We ran HISS on one N atom replacing one O atom in amorphous In-Ga-Zn oxide (In:Ga:Zn atomic ratio 5:1:6) (at an O site originally bonded to Zn at 1.91 Å, Zn at 1.93 Å, Zn at 1.94 Å, Zn at 1.98 Å) (remark: a learned potential made the glass; not checked against measurements, and a related check on crystals missed; one site in one model) and found that its energy of the oxygen vacancy filling reaction with half a molecule of N2 (defect charge 0 unfilled and -1 filled, Fermi level at the conduction band minimum, negative if favoured) is 0.08 eV and its energy of the oxygen vacancy filling reaction with half a molecule of N2 (defect charge +2 unfilled and -1 filled, Fermi level at the conduction band minimum, negative if favoured) is -0.97 eV.